transition state of the gas-phase reaction CoCp(CO)2 + SiH(OSiH3)3 → CoH(CO)2 + Si(OSiH3)3(cyclo[CHCHCHCHCH]), triplet path; second reactant: a molecular model of a hydride; surface modeled: silica
functional: ωB97X-D3(BJ)
total spin population on the atoms of the first reactant: 1.94